Computed values

At the HSE06 hybrid DFT level, Cd5HgO6 (C2/m, No. 12) (-0.8% biaxial strain parallel to (001)) (remark: doubtful) shows a theoretical direct band gap of 0.322 eV.

According to CAM-B3LYP, BaCaMg4As4 (Cmmm, No. 65) has a theoretical direct band gap of 3.701 eV and a median energy of optical transitions of 6.671 eV.